Q: What does r²SCAN give for Co2NbIn in Fm-3m?
A: The plasma frequency is 2.96 eV, the √⟨v_F²⟩ is 4.86 ×10⁵ m/s, the resistivity–mean free path product (ρλ) is 27.9 ×10⁻¹⁶ Ω m² and the current spin polarization is 100 %.

Q: What does r²SCAN give for Pd4SnSi3 in Pm?
A: The plasma frequency is 5.24 eV, the √⟨v_F²⟩ is 8.12 ×10⁵ m/s, the resistivity–mean free path product (ρλ) is 15.0 ×10⁻¹⁶ Ω m², the lowest plasma frequency ω_p is 4.67 eV, the Drude plasma energy (maximum over directions) is 5.72 eV and the resistivity–mean free path product along the best axis is 12.2 ×10⁻¹⁶ Ω m².

Q: What does r²SCAN give for HfRh4Si2 in Pnma?
A: The plasma frequency is 1.98 eV, the √⟨v_F²⟩ is 2.12 ×10⁵ m/s, the resistivity–mean free path product (ρλ) is 28.7 ×10⁻¹⁶ Ω m², the lowest plasma frequency ω_p is 1.23 eV, the Drude plasma energy (maximum over directions) is 2.59 eV and the resistivity–mean free path product along the best axis is 17.9 ×10⁻¹⁶ Ω m².

Q: What does r²SCAN give for HgIn8 in I4/mmm?
A: The plasma frequency is 9.21 eV, the √⟨v_F²⟩ is 14.3 ×10⁵ m/s, the resistivity–mean free path product (ρλ) is 8.69 ×10⁻¹⁶ Ω m², the lowest plasma frequency ω_p is 9.13 eV, the Drude plasma energy (maximum over directions) is 9.38 eV and the resistivity–mean free path product along the best axis is 8.37 ×10⁻¹⁶ Ω m².

Task: estimate the r²SCAN result for PaNiBN in P4/nmm.
Answer: plasma frequency 2.62 eV, √⟨v_F²⟩ 3.16 ×10⁵ m/s, resistivity–mean free path product (ρλ) 24.0 ×10⁻¹⁶ Ω m², lowest plasma frequency ω_p 0.76 eV, Drude plasma energy (maximum over directions) 3.16 eV and resistivity–mean free path product along the best axis 16.6 ×10⁻¹⁶ Ω m²

Task: estimate the r²SCAN result for CaIrAs in P213.
Answer: plasma frequency 2.68 eV, √⟨v_F²⟩ 5.42 ×10⁵ m/s and resistivity–mean free path product (ρλ) 37.4 ×10⁻¹⁶ Ω m²

Q: What does r²SCAN give for ScHf3N2 in P-3m1?
A: The plasma frequency is 3.34 eV, the √⟨v_F²⟩ is 2.86 ×10⁵ m/s, the resistivity–mean free path product (ρλ) is 14.1 ×10⁻¹⁶ Ω m², the lowest plasma frequency ω_p is 3.14 eV, the Drude plasma energy (maximum over directions) is 3.43 eV and the resistivity–mean free path product along the best axis is 13.2 ×10⁻¹⁶ Ω m².

Q: What does r²SCAN give for SrMg2Au2 in I4/mmm?
A: The plasma frequency is 5.49 eV, the √⟨v_F²⟩ is 7.28 ×10⁵ m/s, the resistivity–mean free path product (ρλ) is 13.5 ×10⁻¹⁶ Ω m², the lowest plasma frequency ω_p is 5.30 eV, the Drude plasma energy (maximum over directions) is 5.58 eV and the resistivity–mean free path product along the best axis is 12.4 ×10⁻¹⁶ Ω m².

Q: What does r²SCAN give for Ca2NiAl4Ge2 in I4/mmm?
A: The plasma frequency is 2.19 eV, the √⟨v_F²⟩ is 3.15 ×10⁵ m/s, the resistivity–mean free path product (ρλ) is 39.3 ×10⁻¹⁶ Ω m², the lowest plasma frequency ω_p is 1.48 eV, the Drude plasma energy (maximum over directions) is 2.48 eV and the resistivity–mean free path product along the best axis is 33.4 ×10⁻¹⁶ Ω m².

Task: estimate the r²SCAN result for ScHfFeCo in F-43m.
Answer: plasma frequency 3.67 eV, √⟨v_F²⟩ 5.26 ×10⁵ m/s and resistivity–mean free path product (ρλ) 19.4 ×10⁻¹⁶ Ω m²

Q: What does r2SCAN+rVV10 give for Sn3AsTeSe in P21/m?
A: The plasma frequency is 3.06 eV, the √⟨v_F²⟩ is 5.35 ×10⁵ m/s, the resistivity–mean free path product (ρλ) is 31.2 ×10⁻¹⁶ Ω m², the lowest plasma frequency ω_p is 2.16 eV, the Drude plasma energy (maximum over directions) is 4.11 eV and the resistivity–mean free path product along the best axis is 19.2 ×10⁻¹⁶ Ω m².

Task: estimate the r²SCAN result for MgRh4B4 in P42/nmc.
Answer: plasma frequency 3.76 eV, √⟨v_F²⟩ 4.94 ×10⁵ m/s, resistivity–mean free path product (ρλ) 18.1 ×10⁻¹⁶ Ω m², lowest plasma frequency ω_p 3.64 eV, Drude plasma energy (maximum over directions) 3.98 eV and resistivity–mean free path product along the best axis 16.6 ×10⁻¹⁶ Ω m²